Simulation summary

1. beta-silicon nitride, Si_i center, charge +3, spin 1/2, about Cs symmetry, nucleus: N with 3 Si at 1.76 to 1.80 Å, 2.29 Å from the atom with the most spin: r2SCAN on HSE06 geometries (remark: in a test radical the isotropic part was over 25% off the all-electron value) ¹⁴N isotropic hyperfine coupling constant 23.1 MHz, dipolar hyperfine coupling T of ¹⁴N (A∥ = A_iso + 2T) 6.85 MHz